Simulation summary

| formula | functional | result |
|---|---|---|
| SiHFBr₂ | VASP (PBE-MBD) | lattice energy E_latt 35.5 kJ/mol; molar volume (VM) 76.2 cm³/mol |
| CH₂Br₂ | VASP (PBE-MBD) | lattice energy E_latt 41.0 kJ/mol |